Calculated properties

WC predicts that a sheet of ZrS2 (+0.75% uniaxial strain along a shortest lattice vector) has a lowest Γ-point phonon frequency excluding acoustic modes (imaginary reported as negative) of 155.6 1/cm.